Crystal & Functional & Remark & ΔE$_{diss}$(0 K) [eV] \\
\hline
gas-phase dissociation CuCp(OH2) → CuCp + H2O & r2SCAN-D4//ωB97X-D3(BJ) & not checked against measurements & 1.03 \\
bond scission in a free La(OH)$_{3}$ molecule to form La(OH)$_{2}$ and OH & CCSD(T)//ωB97X-D3(BJ) & not checked against measurements & 5.21 \\